Computed values

We ran r²SCAN+rVV10 on Rh2Ru2Te3I2 [R3m] and found that its E_f is -0.18 eV/atom.